DFT results

2H-GaAs (10-10), d_slab = 13.9 Å; HSE06@PBE; ionization energy: 5.22 eV; vs observed: GaAs (F-43m): ionisation energy = 5.5 eV (photoemission threshold)
orthorhombic Na2CdCl4 (010) (#55), d_slab = 17.7 Å; HSE06@PBE; calculated smallest direct gap: 5.311 eV
monoclinic TaNbWS6 (#8); optB88-vdW (remark: doubtful: it includes the strain energy of another functional's geometry); energy of formation: -1.15 eV/atom
orthorhombic tridymite (SiO2) (C2221), (110) surface, 4.4 Å film; DFT-PBEsol; ionization energy: 8.34 eV; vs observed: SiO2 (amorphous): ionisation energy = 9.4 eV
B1 MgO (110), d_slab = 7.5 Å; DFT-PBE; surface energy: 2.19 J/m2; vs observed: MgO (Fm-3m): mean surface energy = 1 J/m² (298 K, in vacuum or inert gas)
tetragonal Rb2AgBiBr6 (#123); DFT (r2SCAN) (remark: doubtful); density of states within about 0.4 eV of the Fermi level: 0.092 states/eV per atom
In4GaP2Sb3 (Cm); DFT-PBEsol; density: 5.395 g/cm³; mean distance to the nearest neighbour: 2.561 Å; lattice constant a: 14.46 Å; lattice constant b: 4.378 Å; lattice constant c: 10.71 Å; β of the conventional cell: 119.7 °
RuCuAl4 (I422); rev-vdW-DF2 (remark: doubtful: it includes the strain energy of another functional's geometry); energy of formation: -0.29 eV/atom
monoclinic TiS3 (#11), free-standing 2D crystal, 2-layer; r2SCAN+D3(BJ); ionization energy: 5.58 eV
fcc Pd; DFT-PBE; density of states within about 0.2 eV of the Fermi level: 2.114 states/eV per atom; mean Fermi velocity: 2.983 10⁵ m/s
rhombohedral Nb2CN (11-20) (#166), d_slab = 9.4 Å; DFT-PBEsol; work function: 3.82 eV
Bi2S3 (R-3m), sheet, 3 layers; HSE06@PBE; calculated band gap: 1.36 eV; vs observed: bulk Bi2S3 (orthorhombic, Pnma): band gap = 1.3 eV
monoclinic Ti5CN4 (#12), neutral titanium-site vacancy (V_Ti) (next to 6 N), 30-atom supercell, referenced to the pure elements; MS2 (remark: doubtful: it includes the strain energy of another functional's geometry); defect formation energy: 3.49 eV
orthorhombic ordered CsGaBr1.5Cl1.5 (110) (#42), d_slab = 15.0 Å; hybrid DFT (HSE06); ionization energy: 5.90 eV
orthorhombic PtNiCu2 (#25); DFT-PBEsol; volume: 12.1 Å³/atom
1T-SnSe2 (#164), free-standing 2D crystal, 2-layer; HSEsol; calculated smallest direct gap: 1.544 eV; vs observed: bulk SnSe2 (CdI2 type (C6), P-3m1): smallest direct gap = 1.62 eV (direct transition, optical absorption)